Compound; Space group; Case; Method; Remark; Result
CuSnO₂; P4mm; 2D form, 3L; r²SCAN+D3(BJ); doubtful; DOS within ~0.2 eV of E_F 0.320 states/eV per atom
MnNbP2; P-3m1; -; optB86b-vdW; -; "DOS within ~0.2 eV of E_F 0.593 states/eV per atom; average band velocity magnitude at E_F 3.029 10⁵ m/s; spin polarisation near the Fermi level -11.21 %; highest spin moment of any atom 1.992 Bohr magnetons"
CuAu-type NaBi; -; -; DFT-PBEsol; -; "DOS within ~0.2 eV of E_F 0.358 states/eV per atom; average band velocity magnitude at E_F 10.59 10⁵ m/s"
HfZrSe₂Te₂; Pm; 2D form, 3L; PBE+D3(BJ); doubtful: the k-mesh, or the interpolation on it, may be too coarse; DOS within ~0.2 eV of E_F 0.202 states/eV per atom
NbSeTe; P63mc; sheet, 5 layers; PBE+D3(BJ); -; DOS within ~0.2 eV of E_F 1.006 states/eV per atom
IrRh₂Sn; I4/mmm; (100) slab, t_film = 4.0 Å; DFT (r2SCAN); -; DOS within ~0.2 eV of E_F 1.060 states/eV per atom
L10 NiFe; P4/mmm; (101) slab, t_film = 10.3 Å; revPBE; -; "DOS within ~0.2 eV of E_F 0.873 states/eV per atom; spin polarisation near the Fermi level -61.74 %; highest spin moment of any atom 2.835 Bohr magnetons"
C49 TiSi2; Cmcm; -; DFT-PBEsol; -; DOS within ~0.2 eV of E_F 0.263 states/eV per atom
Th₂Al; I4/mcm; -; r²SCAN+SOC; -; DOS within ~0.2 eV of E_F 0.859 states/eV per atom
TiFe; -; (110)-oriented film, ~12 Å thick; DFT (r2SCAN); -; DOS within ~0.2 eV of E_F 0.568 states/eV per atom
Mo2AsP; Pmn21; -; DFT (LDA); -; DOS within ~0.2 eV of E_F 0.579 states/eV per atom
Na6ZnSn2; C2/m; (010) surface, 8.1 Å film; DFT-PBE; -; DOS within ~0.2 eV of E_F 0.379 states/eV per atom
Ti₃MoN₂; Imm2; (010) slab, t_film = 4.2 Å; DFT-PBEsol; -; DOS within ~0.2 eV of E_F 0.941 states/eV per atom
InBi; F4̄3m; -; DFT (r2SCAN); doubtful; DOS within ~0.2 eV of E_F 0.063 states/eV per atom
PtSTe; P3m1; 2D form, 2L; DFT (LDA); doubtful; DOS within ~0.2 eV of E_F 0.193 states/eV per atom
ThTl3; -; (111) film, about 11 Å thick; DFT (LDA); doubtful; DOS within ~0.2 eV of E_F 0.448 states/eV per atom
Ge₂SiC; Cm; (010) slab, t_film = 7.9 Å; DFT (r2SCAN); doubtful; DOS within ~0.2 eV of E_F 0.234 states/eV per atom
MgAg; Pm3̄m; (110) slab, t_film = 6.9 Å; revPBE; doubtful; DOS within ~0.2 eV of E_F 0.365 states/eV per atom
SnSb; -; (001)-oriented film, ~9 Å thick; DFT-PBE; -; DOS within ~0.2 eV of E_F 0.673 states/eV per atom
PtNiGe₂; P2₁/m; (010) slab, t_film = 5.4 Å; DFT-PBE; -; DOS within ~0.2 eV of E_F 0.525 states/eV per atom
TlInBi₂; Pmma; -; DFT-PBEsol; doubtful; DOS within ~0.2 eV of E_F 0.435 states/eV per atom
Ga2Se2Te; R-3m; sheet, 3 layers; rev-vdW-DF2; -; DOS within ~0.2 eV of E_F 0.291 states/eV per atom
La₂Ni₂In; P4/mbm; (100) slab, t_film = 3.8 Å; DFT (LDA); -; DOS within ~0.2 eV of E_F 0.763 states/eV per atom
Ag₂CuSb; Pmn2₁; -; DFT (r2SCAN); -; DOS within ~0.2 eV of E_F 0.204 states/eV per atom